orthorhombic CoHf3 (space group No. 63), dilute Hg solute by DFT (r2SCAN) → heat of solution of Hg 0.39 eV, heat of solution of Hg at saturation 0.89 eV, change of volume by one atom of Hg -2.9 Å³